DFT results

Q: What does hybrid DFT (HSE06) give for silicon replacing arsenic (Si_As) in α-arsenic(III) telluride (on the 4i site with 6 Te neighbours at a mean 2.87 Å, with the pure elements as reservoirs) (remark: not checked against measurements)?
A: The ΔHf (EF = E_VBM + Eg/2) is 0.26 eV, the ground-state defect charge for EF − EV = Eg/2 is 1 e, the charge-state +1 formation energy (EF at the VB maximum) is -0.12 eV, the charge-state 0 formation energy (EF at the VB maximum) is 0.31 eV and the charge-state -1 formation energy (EF at the VB maximum) is 0.79 eV.

Task: estimate the rev-vdW-DF2 with HSE06 band edges result for arsenic replacing zirconium (As_Zr) in ferroelectric orthorhombic zirconium oxide (with the pure elements as reservoirs) (remark: not checked against measurements).
Answer: ΔHf (EF = E_VBM + Eg/2) 7.51 eV and ground-state defect charge for EF − EV = Eg/2 -1 e

Q: What does hybrid DFT (HSE06) give for oxygen replacing selenium (O_Se) in AsGeSe (Pnna) (with the pure elements as reservoirs) (remark: not checked against measurements)?
A: The ΔHf (EF = E_VBM + Eg/2) is -1.49 eV, the ground-state defect charge for EF − EV = Eg/2 is 0.00 e and the charge-state 0 formation energy (EF at the VB maximum) is -1.49 eV.

Q: What does hybrid DFT (HSE06) give for phosphorus replacing cadmium (P_Cd) in wurtzite cadmium selenide (P63mc) (with the pure elements as reservoirs) (remark: not checked against measurements)?
A: The ΔHf (EF = E_VBM + Eg/2) is 2.88 eV, the ground-state defect charge for EF − EV = Eg/2 is 1 e, the charge-state +3 formation energy (EF at the VB maximum) is 1.32 eV and the charge-state +1 formation energy (EF at the VB maximum) is 2.09 eV.

Task: estimate the r2SCAN with HSE06 band edges result for a hydrogen interstitial defect (H_i) in anatase (titania) (with the pure elements as reservoirs) (remark: not checked against measurements).
Answer: ΔHf (EF = E_VBM + Eg/2) -1.24 eV and ground-state defect charge for EF − EV = Eg/2 1 e

Task: estimate the r2SCAN with HSE06 band edges result for antimony replacing phosphorus (Sb_P) in zinc-blende boron phosphide (F-43m) (with the pure elements as reservoirs) (remark: not checked against measurements).
Answer: ΔHf (EF = E_VBM + Eg/2) 2.69 eV and ground-state defect charge for EF − EV = Eg/2 0.00 e

Q: What does r2SCAN with HSE06 band edges give for a chlorine interstitial defect (Cl_i) in ordered Sc0.125Al0.875N (Cm) (an ordered alloy, with the pure elements as reservoirs) (remark: a lower state may be missing; not converged with the cell's size; not checked against measurements)?
A: The ΔHf (EF = E_VBM + Eg/2) is 5.55 eV and the ground-state defect charge for EF − EV = Eg/2 is 0.00 e.

Task: estimate the r2SCAN with HSE06 band edges result for a chlorine interstitial defect (Cl_i) in β-molybdenum disilicide (P6222) (with the pure elements as reservoirs) (remark: an unsure finite-size correction; a lower state may be missing; not checked against measurements).
Answer: ΔHf (EF = E_VBM + Eg/2) 8.99 eV and ground-state defect charge for EF − EV = Eg/2 1 e

Task: estimate the rev-vdW-DF2 with HSE06 band edges result for Mg on Si's site in alpha-Si3N4 (P31c) (on the 6c site with 4 N neighbours at a mean 1.73 Å, with the pure elements as reservoirs) (remark: not checked against measurements).
Answer: ΔHf (EF = E_VBM + Eg/2) 1.70 eV and ground-state defect charge for EF − EV = Eg/2 -2 e

Q: What does rev-vdW-DF2 with HSE06 band edges give for a zinc interstitial defect (Zn_i) in B-niobia (with the pure elements as reservoirs) (remark: a lower state may be missing; not checked against measurements)?
A: The ΔHf (EF = E_VBM + Eg/2) is -1.99 eV and the ground-state defect charge for EF − EV = Eg/2 is 2 e.

Task: estimate the hybrid DFT (HSE06) result for a nickel interstitial defect (Ni_i) in magnesia (Fm-3m) (with the pure elements as reservoirs) (remark: a lower state may be missing; a hybrid suits this metal reservoir poorly; not checked against measurements).
Answer: ΔHf (EF = E_VBM + Eg/2) 6.54 eV, ground-state defect charge for EF − EV = Eg/2 1 e, charge-state +3 formation energy (EF at the VB maximum) 1.28 eV, charge-state +2 formation energy (EF at the VB maximum) 1.33 eV, charge-state +1 formation energy (EF at the VB maximum) 3.27 eV and charge-state 0 formation energy (EF at the VB maximum) 7.54 eV

Task: estimate the hybrid DFT (HSE06) result for interstitial F in wurtzite CdS (P63mc) (with the pure elements as reservoirs) (remark: a lower state may be missing; not checked against measurements).
Answer: ΔHf (EF = E_VBM + Eg/2) -1.57 eV, ground-state defect charge for EF − EV = Eg/2 -1 e, charge-state +1 formation energy (EF at the VB maximum) -1.52 eV and charge-state -1 formation energy (EF at the VB maximum) -0.46 eV

Q: What does rev-vdW-DF2 with HSE06 band edges give for boron replacing hafnium (B_Hf) in hafnium orthosilicate (I41/amd) (with the pure elements as reservoirs) (remark: not checked against measurements)?
A: The ΔHf (EF = E_VBM + Eg/2) is 7.94 eV and the ground-state defect charge for EF − EV = Eg/2 is -1 e.

Task: estimate the hybrid DFT (HSE06) result for a magnesium interstitial defect (Mg_i) in tausonite (strontium titanium oxide) (with the pure elements as reservoirs) (remark: a lower state may be missing; not checked against measurements).
Answer: ΔHf (EF = E_VBM + Eg/2) -0.21 eV, ground-state defect charge for EF − EV = Eg/2 2 e and charge-state +2 formation energy (EF at the VB maximum) -3.54 eV

Q: What does rev-vdW-DF2 with HSE06 band edges give for interstitial Ar in rhombohedral BaTiO3 (R3m) (with the pure elements as reservoirs) (remark: a lower state may be missing; the guest may have taken a host atom's site; not checked against measurements)?
A: The ΔHf (EF = E_VBM + Eg/2) is 6.82 eV and the ground-state defect charge for EF − EV = Eg/2 is 2 e.

Task: estimate the r2SCAN+rVV10 with HSE06 band edges result for tellurium replacing antimony (Te_Sb) in zinc-blende gallium antimonide (F-43m) (with the pure elements as reservoirs) (remark: an unsure finite-size correction; not checked against measurements).
Answer: ΔHf (EF = E_VBM + Eg/2) 0.08 eV and ground-state defect charge for EF − EV = Eg/2 1 e